Simulation summary

| Compound | Space group | Method | Remark | Result |
|---|---|---|---|---|
| AuCd2InSe4 | I-42m | DFT (PBEsol) | - | lowest Γ-point phonon frequency excluding acoustic modes (imaginary reported as negative) 11.67 cm-1 |
| TlKIn2O2 | Cm | DFT (r2SCAN) | - | avg. NN distance at the Tl site (3 neighbors) 3.074 angstrom |
| MgAgZn2Te4 | Ama2 | DFT (PBEsol) | - | Debye characteristic temperature from elastic data 158.1 K |
| Ni3Pd | Imm2 | MACE-MPA-0 (machine-learned potential) | - | V/N 12.2 A^3/atom |
| BaPbHfNbO6 | P4_2/mmc | DFT (PBEsol) | - | enthalpy of formation -2.79 eV atom⁻¹ |
| CoAlNO | Pmc2_1 | DFT-LDA | not the ground state; doubtful: it includes the strain energy of another functional's geometry | enthalpy of formation -1.35 eV atom⁻¹ |
| MgTaCo4Ga2 | P4/mmm | DFT-LDA | - | density of electronic states g(E) within roughly 0.2 eV on either side of the Fermi level 0.763 states/eV per atom; spin polarization near EF 23.66 %; largest on-site spin moment 0.198 μB |
| AgAu2Sb | Pmmm | SevenNet-l3i5 (machine-learned potential) | doubtful: it relaxed to a cell whose proportions differ from the given one's by over 8% | stiffness matrix element C11 92.36 GPa; stiffness matrix element C12 87.88 GPa; stiffness matrix element C13 49.40 GPa; stiffness matrix element C33 132.1 GPa; stiffness matrix element C44 -0.30 GPa |
| MgCdPt3Si | R3m | v2-sregTM | - | density of electronic states g(E) within roughly 0.2 eV on either side of the Fermi level 0.214 states/eV per atom |
| MnBiO | R-3m | SevenNet-0 (machine-learned potential) | without LO-TO splitting | highest phonon wavenumber at q = 0 (without LO–TO splitting) 327 cm-1 |
| Sc2PdAg | Fm-3m | DFT (PBEsol) | - | density of electronic states g(E) within roughly 0.2 eV on either side of the Fermi level 0.818 states/eV per atom; average band velocity magnitude at EF 4.575 10⁵ m/s; Voigt–Reuss–Hill shear modulus 32.26 GPa; VRH Young's modulus 88.00 GPa; stiffness matrix element C11 137.2 GPa; stiffness matrix element C12 93.19 GPa |
| ZrSn3SSe7 | Cm | rev-vdW-DF2 | - | V/N 25.8 A^3/atom |